DFT results

AuNi₂Sn₄ in R3̄m; r2SCAN; unscreened Drude ħω_p: 5.81 eV; lowest of the three principal unscreened plasma energies: 4.21 eV; lowest plasmon energy ħω_pl: 14.59 eV; negative of the ratio of the real to the imaginary part of the permittivity at 633 nm: 0.09; total solar absorptance of an opaque surface: 35 %; luminous transmittance T_lum for a 10 nm thin film: 16 %
C₂₀H₁₆Br₂ in P1̄; r2SCAN+rVV10; hull distance: 137 meV/atom; cohesive energy: 5.13 eV/atom; theoretical density: 1.79 g/cm3
Al₁₀La₂Pd in I4/mmm; r2SCAN; average volume of lanthanum atoms by Bader partitioning: 23.7 Å3; average volume of palladium atoms by Bader partitioning: 33.6 Å3; average volume of aluminum atoms by Bader partitioning: 17.5 Å3
La₂NiRh₂ScSn₃ in Amm2; r2SCAN; unscreened Drude ħω_p: 2.97 eV; lowest of the three principal unscreened plasma energies: 2.46 eV; lowest plasmon energy ħω_pl: 13.73 eV; total solar absorptance of an opaque surface: 46 %; luminous transmittance T_lum for a 10 nm thin film: 21 %; width of the energy range where the principal components of Re ε differ in sign: 0.00 eV
Ni₃Rh₂Y in Cmmm; r2SCAN; unscreened Drude ħω_p: 4.52 eV; lowest of the three principal unscreened plasma energies: 4.14 eV; lowest plasmon energy ħω_pl: 9.26 eV; negative of the ratio of the real to the imaginary part of the permittivity at 633 nm: 0.42; total solar absorptance of an opaque surface: 31 %; luminous transmittance T_lum for a 10 nm thin film: 19 %
CmP₃O₉·3H₂O in P6̄; r2SCAN; V/N: 10.6 Å³ per atom
CePu₂S₆Tl₃ in C2/m; r2SCAN+rVV10; enthalpy of formation: -1.57 eV/atom
BiO₃Sc in Pnma; r2SCAN; rate of change of the band gap with pressure: -27.0 meV/GPa; computed V(dE_g/dV): 2.59 eV; computed volume deformation potential of the minimum direct band gap: 2.31 eV; bulk modulus: 95.6 GPa
Cu₉In₂Sc in R3̄m; r2SCAN; Sc-site Vzz: 2.57 ×10²¹ V/m²; scandium electric field gradient (EFG) asymmetry parameter: 0.00; magnitude of CQ(Sc): 13.7 MHz; highest-frequency Sc NQR line: 2.93 MHz; In-site Vzz: 0.65 ×10²¹ V/m²; indium electric field gradient (EFG) asymmetry parameter: 0.00
HfZrS6 in Pm; r2SCAN+rVV10; incompressibility: 44 GPa
NiGe(BO3)2 in R-3; r2SCAN+U; density of states effective mass for electrons: 11 m0; effective density of states for electrons at T = 300 K: 9.7e+20 per cm³; energy separation to the next conduction band of the same spin: 0.03 eV; energy separation to the opposite-spin conduction band minimum: 0.56 eV; hole effective mass: 2.1 m0; m*_DOS,h: 5.6 m0
Li₂NpO₄ in Imma; r2SCAN; net spin moment: 0.00 μ_B/atom
Ir₃Si₂Zr in C2/m; r2SCAN; average volume of zirconium atoms by Bader partitioning: 13.6 Å3; average volume of iridium atoms by Bader partitioning: 20.3 Å3; average volume of silicon atoms by Bader partitioning: 9.0 Å3
CrMgS₄V in Imma; HSE06; computed VBM–CBM gap: 1.74 eV
As₃Bi₄Te in Pm; r2SCAN+rVV10; 6s-projected local density of states at the Fermi level per eV per bismuth atom: 0.013; 6p-projected local density of states at the Fermi level per eV per bismuth atom: 0.54; 4s-projected local density of states at the Fermi level per eV per arsenic atom: 0.074; 4p-projected local density of states at the Fermi level per eV per arsenic atom: 0.11; 5s-projected local density of states at the Fermi level per eV per tellurium atom: 0.061; 5p-projected local density of states at the Fermi level per eV per tellurium atom: 0.19
NaUO3Cl in P21/m; r2SCAN+rVV10; enthalpy of formation: -2.85 eV/atom